1. Sc3Zr2 (R-3m): r²SCAN mean Bader basin volume V_Bader of Sc 18.7 Å3, mean Bader basin volume V_Bader of Zr 32.2 Å3
2. AlF3H2O2Pb (P-1, triclinic): r²SCAN+rVV10 mean Bader basin volume V_Bader of Pb 21.1 Å3, mean Bader basin volume V_Bader of Al 3.1 Å3, mean Bader basin volume V_Bader of O 14.0 Å3, mean Bader basin volume V_Bader of H 1.5 Å3, mean Bader basin volume V_Bader of F 13.8 Å3
3. Ga4MnO8 (C2/m, monoclinic): r²SCAN+U mean Bader basin volume V_Bader of Mn 6.8 Å3, mean Bader basin volume V_Bader of Ga 7.7 Å3, mean Bader basin volume V_Bader of O 12.9 Å3
4. AgCuF6Pt (P42nm, tetragonal): r²SCAN+U mean Bader basin volume V_Bader of Ag 18.6 Å3, mean Bader basin volume V_Bader of Cu 12.5 Å3, mean Bader basin volume V_Bader of Pt 13.0 Å3, mean Bader basin volume V_Bader of F 13.8 Å3
5. CaGaGe2Pd (I-4m2, tetragonal): r²SCAN mean Bader basin volume V_Bader of Ca 14.1 Å3, mean Bader basin volume V_Bader of Pd 21.2 Å3, mean Bader basin volume V_Bader of Ga 16.6 Å3, mean Bader basin volume V_Bader of Ge 21.5 Å3
6. AlRbS4Th (P21/m, monoclinic): r²SCAN+rVV10 mean Bader basin volume V_Bader of Rb 28.4 Å3, mean Bader basin volume V_Bader of Al 4.8 Å3, mean Bader basin volume V_Bader of Th 20.8 Å3, mean Bader basin volume V_Bader of S 32.7 Å3
7. C3Ga3Mn2Sc4 (C2/c, monoclinic): r²SCAN mean Bader basin volume V_Bader of Sc 10.4 Å3, mean Bader basin volume V_Bader of Mn 11.5 Å3, mean Bader basin volume V_Bader of Ga 23.0 Å3, mean Bader basin volume V_Bader of C 14.0 Å3
8. C8H20S2Si2 (P-1, triclinic): r²SCAN+rVV10 mean Bader basin volume V_Bader of Si 4.6 Å3, mean Bader basin volume V_Bader of C 13.4 Å3, mean Bader basin volume V_Bader of H 7.0 Å3, mean Bader basin volume V_Bader of S 26.8 Å3
9. B2Co5Sm2 (Cmcm, orthorhombic): r²SCAN mean Bader basin volume V_Bader of Sm 16.3 Å3, mean Bader basin volume V_Bader of Co 12.8 Å3, mean Bader basin volume V_Bader of B 8.4 Å3
10. Bi3OSr6 (Cmc21, orthorhombic): r²SCAN+rVV10 mean Bader basin volume V_Bader of Sr 25.0 Å3, mean Bader basin volume V_Bader of Bi 72.4 Å3, mean Bader basin volume V_Bader of O 23.9 Å3
11. BaLa2In2 (P4/mbm): r²SCAN mean Bader basin volume V_Bader of Ba 32.1 Å3, mean Bader basin volume V_Bader of La 27.6 Å3, mean Bader basin volume V_Bader of In 41.9 Å3
12. Au2NdSi2 (I4/mmm, tetragonal): r²SCAN mean Bader basin volume V_Bader of Nd 19.5 Å3, mean Bader basin volume V_Bader of Au 21.8 Å3, mean Bader basin volume V_Bader of Si 16.0 Å3